Compound, Space group, Case, Method, Remark, Result
Ag2KRb3P2, "Pm, monoclinic", "Cd incorporated on the Ag sublattice (Cd_Ag), 1 of 8 replaced", r²SCAN, -, lattice parameter a 6.399 Å; b 6.037 Å; cell parameter along the c axis 6.577 Å; average nearest-neighbor distance at the 2-coordinate dopant site 2.484 Å; atomic volume change ΔΩ/Ω_0 0.800 %
RhY2Si2, "P4/mbm, tetragonal", -, PBEsol, without LO-TO splitting, top zone-centre optical mode 392 cm^-1